Computed values

LiSrGaP2 (space group P21/c) by DFT-PBE -> magnetic moment 0.00 μB per atom
NbMo3Tc3 (space group P-6m2) by r2SCAN+rVV10 -> formation energy 0.03 eV per atom
cubic BrSW (space group F4̄3m) by r2SCAN+rVV10 -> volume 20.5 Å³ per atom
NaIr4Ga2 (space group P42/mnm) by DFT-r2SCAN -> magnetic moment 0.22 μB per atom